Computed values

Calculations on Pb2Y3Ge3 [No. 63] with r²SCAN+rVV10 yield a volume of 24.2 Å3/atom.

With the Bethe-Salpeter equation (on r²SCAN's bands), we obtain for GaRb2BrF4 [No. 123] an Eb^BSE (lowest singlet exciton) of 0.600 eV and a ΔEST of 4.1 meV.